DFT results

## Cu3Ta4O12 [Im-3]
r2SCAN+U results
compression modulus: 220 GPa

## Zr2PO2(01-12) [P-3m1, no. 164]
DFT (r2SCAN) results
workfunction: 2.85 eV

## Ti12O23(O2) [C2/m], neutral Ti vacancy, Ti-rich
DFT (r2SCAN) results
formation energy: 11.76 eV

## LiLu3Cu2S6 [P31m]
DFT (r2SCAN) results
magnetic moment per atom: 0.00 μ_B/atom

## InHf3S6 [Cm, no. 8]
r2SCAN+rVV10 results
ρ: 5.50 g/cm³
E_hull (compound itself excluded from the hull): 47 meV per atom
cohesive energy: 5.70 eV/atom
Fermi-level density of states: 0.28 per eV per atom

## half-Heusler ZrNiBi
DFT (r2SCAN) results
shear modulus μ: 45 GPa
Young's modulus E: 120 GPa

## K2BeGeTe4 [I-42m, no. 121]
r2SCAN+rVV10 results
weighted surface energy of the Wulff shape: 0.37 J/m²
surface area fraction of the dominant form on the equilibrium crystal shape: 33 %
flatness of the equilibrium crystal shape: 1
elongation of the equilibrium morphology: 1.45
sphericity Ψ of the equilibrium particle shape: 0.95
ΔE_f (5 nm particle): -0.582 eV/atom

## Ba3NTe [Cmcm, no. 63]
DFT (r2SCAN) results
enthalpy of formation: -1.11 eV/atom

## Ba7CuAl17Se32 [P1, no. 1]
hybrid DFT (HSE06) results
calculated band gap with SOC: 2.78 eV

## Co2Ni3 [P4132, no. 213]
DFT (r2SCAN) results
enthalpy of formation: 0.06 eV/atom

## HfGa2Al [I-4m2], (213) surface
DFT (r2SCAN) results
surface energy σ: 1.64 J/m²

## ZrSe2 [P-3c1]
optB86b-vdW results
cell volume per atom: 26.4 Å³ per atom